Calculated properties

[r2SCAN+rVV10] polar orthorhombic Hf₀.₅Zr₀.₅O₂ (space group 29) with cation-site Mg at 3.12% and compensating O vacancies on 1.56% of the O sublattice, Zr₁₆Hf₁₅MgO₆₃ SQS supercell, one configuration, matched to the polar phase's (001) plane at +3% biaxial strain, own lowest-energy orientation: ECN of Mg = 5.0, average length of bonds to Mg = 2.088 Å, ECN of Hf = 6.4, average length of bonds to Hf = 2.136 Å, ECN of Zr = 6.4, average length of bonds to Zr = 2.151 Å
[r2SCAN+rVV10] Mg-Hf co-doped h-BN-like Al₀.₇₅Sc₀.₂₅N (8.33% Mg, 8.33% Hf of cation sites), constrained to be planar, fully relaxed Al₂₈Sc₁₂Hf₄Mg₄N₄₈ supercell, one special quasi-random structure: ECN of Mg = 4.7, average length of bonds to Mg = 2.119 Å, ECN of N = 4.5, average length of bonds to N = 2.024 Å